Simulation summary

With PBEsol+SOC, we obtain for HfZrTi₃MoN₆ [Cm] (remark: doubtful: it includes the strain energy of another functional's geometry) a mixing enthalpy with respect to Cm Hf₂Ti₃MoN₆ and Cm Zr₂Ti₃MoN₆ of -0.473 meV per atom.